Calculated properties

We ran LDA on NiCu in P-6m2 and found that its mean Fermi velocity is 3.639 10⁵ m/s.